We ran DFT (LDA) on TaSi₂ (Cmcm) (remark: doubtful: it includes the strain energy of another functional's geometry) and found that its ΔE relative to Fddd is 182.2 meV/atom. When TiGe₂ (I4/mmm) is calculated with PET-MAD-S 1.6 (machine-learned potential), the ΔE relative to Fddd is 203.8 meV/atom. When TiSi₂ (Immm) is calculated with PET-OMat-S (machine-learned potential), the ΔE relative to Fddd is 160.7 meV/atom. When alpha-cristobalite SiO2 (P41212) is calculated with DFT-PBE, the ΔE relative to Fddd is -15.24 meV/atom.